Calculated properties

We ran HSE06 on KAgHgS$_{2}$ (P1, No. 1) (remark: doubtful: it includes the strain energy of another functional's geometry) and found that its total-energy difference E − E(ordered C2/m) is 5.502 meV per atom.